Computed values

| Crystal | Symmetry | Functional | Elastic shear modulus [GPa] | Modulus of elasticity in tension [GPa] |
|---|---|---|---|---|
| ZnSnBiAs | R3m | r2SCAN+rVV10 | 14 | 39 |
| BaNd2ZnO5 | I4/mcm | DFT (r2SCAN) | 69 | 175 |